Computed values

crystal & symmetry & method & lowest optical phonon at the zone centre (negative if imaginary) [cm⁻¹] \\
\hline
Au₇Cu & C2/m & EAM (force field) & 26.07 \\
Hg₆S₂Se₃Te & P3m1 & Stillinger-Weber (force field) & 21.80 \\